Formula & Symmetry & Case & Functional & Remark & Result \\
\hline
orthorhombic Ga$_2$Ta$_2$ScHf & Imma, no. 74 & - & r²SCAN & doubtful & ScTaGa–HfTaGa mixing energy (P4/nmm endmembers as reference) 17.05 meV atom⁻¹ \\
monoclinic Al$_3$Mg$_3$Sb$_3$SO$_2$ & Cm, no. 8 & on the lattice of Cd3Al3Sb3SO2 & HSE06 & - & calculated E$_g$^dir 0.479 eV \\